Calculated properties

| crystal | system | method | remark | ⁶⁷Zn quadrupole coupling constant (C_Q) [MHz] |
|---|---|---|---|---|
| amorphous Ga-Zn oxide (Ga:Zn = 1:5) | Zn atom (bonded to 4 O; 2.48 Å from the defect) at interstitial H (charge +1; as a hydroxyl; nearest metals Ga at 2.4 Å, Zn at 2.4 Å, Zn at 2.5 Å, Ga at 2.6 Å and Zn at 2.7 Å) | HSE06 on r2SCAN geometries | such values missed their lab check; a learned potential made the glass | -21.1 |